When Sr2CaO3 (space group P-3m1, #164) (+1% biaxial strain in the (0001) plane) is calculated with r2SCAN (remark: without LO-TO splitting), the highest optical phonon frequency at Γ is 469 cm-1.
When InGaAl6N8 (space group P3m1) is calculated with PBEsol, the aggregate shear-wave velocity V_S is 4.893 km s⁻¹ and the Debye temperature (elastic) is 725.5 K.
When ordered TiTaSi0.25Ge0.75 (space group Amm2, #38) is calculated with r2SCAN-L, the calculated band gap is 0.00 eV.
We ran r2SCAN on Li2AlF5 (space group P4/mmm, #123) and found that its V/N is 12.1 Å3/atom.
We ran PBEsol on Ba4ZnAu (space group P4/mmm, #123) and found that its V/N is 40.7 Å3/atom.
We ran MN15-L on FeRhNi (space group I4mm) and found that its magnetic moment per atom is 1.52 Bohr magnetons per atom.
We ran rVV10 on HfZr2S5Se (space group P3m1, #156) (remark: without LO-TO splitting) and found that its highest optical phonon frequency at Γ is 327 cm-1.
We ran LDA on Ag4AuSn (space group C2, #5) (-3.6% uniaxial strain along [001]) and found that its mean density of states in a window of roughly ±0.2 eV centred on E_F is 0.259 states/eV per atom and its uniaxial stress (+ tensile, − compressive) is -3.599 GPa.
We ran HLE17 on Rb2Cu2HfS4 (space group C222, #21) (remark: doubtful) and found that its direction-averaged hole mass m_h (harmonic mean) is 2.953 m_e.
When VTe2 (space group P-6m2) (+1% biaxial strain in the (0001) plane) is calculated with r2SCAN+rVV10, the calculated band gap is 0.00 eV.
We ran r2SCAN+rVV10 on Ta6PtAg (space group Pm-3, #200) and found that its heat of formation is -0.11 eV/atom.
We ran PET-MAD-S 1.6 (machine-learned potential) on Pd6Ag2B (space group Fm-3m, #225) (remark: without LO-TO splitting) and found that its highest optical phonon frequency at Γ is 529 cm-1.
When ordered GeS1.5Se0.5 (space group Pm, #6) is calculated with rVV10, the bulk modulus B is 39 GPa.
When FeB-type HfSi (space group Pnma) (+1.5% biaxial strain in the (100) plane, other dimensions held) is calculated with MACE-MPA-0 (machine-learned potential), the strain energy is 8.596 meV/atom and the mean in-plane stress σ_∥ (positive = tensile) is 5.141 GPa.
We ran HISS on RhTeS2 (space group C2/m, #12) (+2.4% biaxial strain in the (001) plane) and found that its mean density of states in a window of roughly ±0.2 eV centred on E_F is 0.260 states/eV per atom, its average Fermi velocity is 6.864 10⁵ m/s, its strain energy is 14.67 meV/atom and its mean in-plane stress σ_∥ (positive = tensile) is 4.552 GPa.
When MnPtNi2 (space group P4/mmm, #123) is calculated with HSE06, the single-crystal elastic constant C13 is 109.6 GPa, the single-crystal elastic constant C33 is 188.8 GPa, the single-crystal elastic constant C44 is 82.49 GPa, the highest spin moment of any atom is 4.228 Bohr magnetons, the isotropic Poisson ratio (VRH) is 0.316 and the aggregate compressional wave velocity V_P is 4.510 km s⁻¹.
We ran RS-DDH on AlNH2 (space group Cm, #8) and found that its calculated smallest valence-to-conduction band gap at the same k-point is 6.645 eV.
We ran MEAM (force field) on 27R-SiC (space group R3m) (-3% uniaxial strain along [1-100]) and found that its minimum optical phonon frequency ω_min at the Γ point (imaginary modes negative) is 85.87 cm-1.
When ordered BeZn1.5Cd0.5SeTe2 (space group C2, #5) is calculated with HSE06, the calculated band gap is 2.15 eV.
We ran optB88-vdW on PtSi2 (space group Fm-3m, #225) and found that its V/N is 16.6 Å3/atom.
When Sc6NiPd2Zn3 (space group Cmmm) is calculated with LDA (VWN) (remark: doubtful: it includes the strain energy of another functional's geometry), the ΔE_mix vs. P4/mmm Sc2PdZn and P4/mmm Sc2NiZn is 6.716 meV/atom.
When ordered KBaAs0.5P0.5 (space group P-4m2, #115) is calculated with PET-OMat-S (machine-learned potential), the V/N is 39.2 Å3/atom.
When LaCoAl6 (space group P4/mmm, #123) is calculated with HSE06 (remark: doubtful: it includes the strain energy of another functional's geometry), the heat of formation is -0.38 eV/atom.
We ran HISS on La2O2Te (space group P-3m1, #164) and found that its calculated band gap is 2.24 eV.